PBEsol+D3 run on (001)-oriented Cu5Zn6 surface [Immm], 11.3 Å thick finished: DOS within ~0.2 eV of EF = 0.282 states/eV per atom
r²SCAN run on Rh2Co3Ni [P3m1] finished: DOS within ~0.2 eV of EF = 0.868 states/eV per atom, spin polarization near EF = -21.09 %, highest spin magnetic moment among all atomic sites = 2.028 μB
GGA-PBEsol run on YV2Al4 [I4/mmm] finished: DOS within ~0.2 eV of EF = 0.597 states/eV per atom
v2-sregTM run on (100)-oriented SrCuRhSb2 surface [P4/nmm], 6.8 Å thick finished: DOS within ~0.2 eV of EF = 0.559 states/eV per atom
HSE run on (110)-oriented Sc3Ir2Sn surface [P4/mmm], 8.8 Å thick finished: DOS within ~0.2 eV of EF = 0.516 states/eV per atom
GGA-PBEsol run on (110)-oriented VW2GeSi5 surface [I4mm], 4.5 Å thick finished: DOS within ~0.2 eV of EF = 0.695 states/eV per atom
r²SCAN+SOC run on Rh2ZnIn2 [P4/mbm], (100) surface, 13.0 Å film finished: DOS within ~0.2 eV of EF = 0.447 states/eV per atom
DFT-LDA run on (101)-oriented Co2NiAl3 surface [P4/mmm], 10.7 Å thick finished: DOS within ~0.2 eV of EF = 0.767 states/eV per atom
AM05 run on (100)-oriented D022-TiNi3 surface, 5.3 Å thick finished: DOS within ~0.2 eV of EF = 1.065 states/eV per atom
MS-B86bl run on MgZrSb [I4/mmm] finished: DOS within ~0.2 eV of EF = 0.461 states/eV per atom
GAM run on Ag4Cu [P4/nmm] finished: DOS within ~0.2 eV of EF = 0.279 states/eV per atom
GGA-PBEsol run on (101)-oriented Zr5RuFe4 surface [P4/mmm], 9.3 Å thick finished: DOS within ~0.2 eV of EF = 0.961 states/eV per atom, spin polarization near EF = -3.37 %, highest spin magnetic moment among all atomic sites = 2.518 μB
GGA-PBEsol run on Co2CuSn4 [R-3m] finished: DOS within ~0.2 eV of EF = 0.542 states/eV per atom, Hill-averaged shear modulus GH = 49.52 GPa, Hill-averaged Young's modulus = 129.3 GPa, elastic constant C11 = 164.4 GPa, elastic constant C12 = 87.96 GPa, elastic constant C13 = 78.32 GPa
HSE run on Sc2Pd3Sn2 [R3m], (11-20) surface, 11.3 Å film finished: DOS within ~0.2 eV of EF = 0.500 states/eV per atom
DFT-LDA run on MnCu2In [Fm-3m] finished: DOS within ~0.2 eV of EF = 0.369 states/eV per atom, mean carrier speed at the Fermi energy = 7.227 10⁵ m/s, spin polarization near EF = -8.61 %, highest spin magnetic moment among all atomic sites = 3.448 μB
N12 run on Sc3Se2S [Immm], (100) surface, 7.5 Å film finished: DOS within ~0.2 eV of EF = 0.690 states/eV per atom
GGA-PBEsol run on (111)-oriented L12-ordered CoPt3 surface, 8.8 Å thick finished: DOS within ~0.2 eV of EF = 1.506 states/eV per atom, spin polarization near EF = -48.57 %, highest spin magnetic moment among all atomic sites = 2.032 μB
rMS-RPBEl run on (100)-oriented HfCuSiAs surface [P4/nmm], 7.2 Å thick finished: DOS within ~0.2 eV of EF = 0.429 states/eV per atom
r²SCAN+D3(BJ) run on HfSeTe [Cm] finished: DOS within ~0.2 eV of EF = 0.100 states/eV per atom
GGA-PBEsol run on HfNbS2Te2 [P2/m] finished: DOS within ~0.2 eV of EF = 0.539 states/eV per atom
DFT-LDA run on VMoSi [P-62m], (10-10) surface, 23.0 Å film finished: DOS within ~0.2 eV of EF = 0.630 states/eV per atom
SG4 run on Ru [R-3m], (11-20) surface, 6.7 Å film finished: DOS within ~0.2 eV of EF = 1.294 states/eV per atom
GGA-PBEsol run on (110)-oriented Nb8Au surface [I4/mmm], 20.5 Å thick finished: DOS within ~0.2 eV of EF = 1.018 states/eV per atom
optB88-vdW run on RhZn2Ga [P63/mmc] finished: DOS within ~0.2 eV of EF = 0.463 states/eV per atom
HISS run on Y3PTe2, (10-10) thin film, ~11 Å thick, indexed on the ordered crystal's axes finished: DOS within ~0.2 eV of EF = 0.444 states/eV per atom
GGA-PBEsol run on (101)-oriented Hf4CoAg surface [P4/mmm], 9.1 Å thick finished: DOS within ~0.2 eV of EF = 0.944 states/eV per atom, spin polarization near EF = -0.18 %
GGA-PBEsol run on Cs2BiF6 [Fm-3m] finished: DOS within ~0.2 eV of EF = 0.543 states/eV per atom, Hill-averaged shear modulus GH = 4.16 GPa, Hill-averaged Young's modulus = 11.16 GPa, elastic constant C11 = 17.64 GPa, elastic constant C12 = 8.86 GPa, elastic constant C44 = 4.01 GPa
GGA-PBEsol run on (110)-oriented AgCuSn surface [F-43m], 4.3 Å thick finished: DOS within ~0.2 eV of EF = 0.675 states/eV per atom
vdW-DF2 run on Ti2Sn [I4/mmm] finished: DOS within ~0.2 eV of EF = 1.099 states/eV per atom, mean carrier speed at the Fermi energy = 1.848 10⁵ m/s
r²SCAN+D3(BJ)-ATM run on MgZrRuRh [F-43m], (110) surface, 6.7 Å film finished: DOS within ~0.2 eV of EF = 0.680 states/eV per atom
optB88-vdW run on Mg3Y3Zn2Al, (10-10) thin film, ~13 Å thick, indexed on the ordered crystal's axes, outermost Y replaced by La finished: DOS within ~0.2 eV of EF = 0.604 states/eV per atom
DFT-LDA run on LaRu [P63/mmc], (11-20) surface, 9.7 Å film (remark: doubtful) finished: DOS within ~0.2 eV of EF = 0.691 states/eV per atom